Cs3Au3Sb2 (cesium gold antimonide) [No. 217] / DFT-HSE06 / calculated band gap: 0.8 eV
ordered Ba0.25Sr0.75MnO3 [No. 187] / r2SCAN+U / mass per unit volume: 5.64 g/cm^3 / energy relative to the most stable decomposition products: 15 meV per atom